Calculated properties

stibnite antimony sulfide [No. 62], O$_{S}$ defect, substitutional on Wyckoff letter c (multiplicity 4), antimony coordination number 3, mean neighbour distance 2.63 Å by DD-RSH-CAM (remark: this charge state isn't settled) -> distance from the O atom to its nearest neighbour, S (charge +2) 1.65 Å, displacement of the O atom from the lattice site (charge +2) 1.41 Å, distance from the O atom to its nearest neighbour, Sb (charge 0) 2.01 Å, displacement of the O atom from the lattice site (charge 0) 0.62 Å, distance from the O atom to its nearest neighbour, Sb (charge -2) 1.97 Å, displacement of the O atom from the lattice site (charge -2) 0.47 Å